1. La2AuZn (space group P4/mmm): DFT-PBEsol mean atomic volume 25.4 Å³ per atom